First-principles data

Q: What does rev-vdW-DF2 give for the band of the bend of SiH bonded to two Cl and Ge (the higher in wavenumber of 2 such; one mode per cell) at the reacting site after the step SiH2Cl2(g) → SiHCl2* + H* (at the two atoms of one dimer (bare Si and bare Ge)) on bare Si(001)-2×1 (in-plane cell area of 2.4 nm²) (remark: not checked against measurements; the product may have lower forms)?
A: The I_IR per cell (E ⊥ surface) is 0.7 km/mol.

Task: estimate the DFT-PBEsol result for the band of the antisymmetric Si-Cl stretch of Cl bonded to Si (one mode per cell) at the reacting site after the step O-H* + SiHCl3 → O-SiHCl2* + HCl on a-SiO₂ surface at a coverage of 4.1 OH/nm² (in-plane cell area of 1.5 nm²) (remark: not checked against measurements; one small patch, and a learned potential made the glass; the product may have lower forms; rough, from few k-points).
Answer: infrared intensity per cell, sum of the two in-plane polarizations 61 km/mol